First-principles data

Crystal & Space group & Theory & Result \\
\hline
C13H9ClO4 & P2_1 & r²SCAN+rVV10 & ⟨V_Bader⟩(C) 9.0 Å3; ⟨V_Bader⟩(H) 6.2 Å3; ⟨V_Bader⟩(O) 16.0 Å3; ⟨V_Bader⟩(Cl) 31.8 Å3 \\
SrCaCoF6 & P-31c & r²SCAN+U & ⟨V_Bader⟩(Sr) 17.8 Å3; ⟨V_Bader⟩(Ca) 11.8 Å3; ⟨V_Bader⟩(Co) 9.3 Å3; ⟨V_Bader⟩(F) 16.8 Å3 \\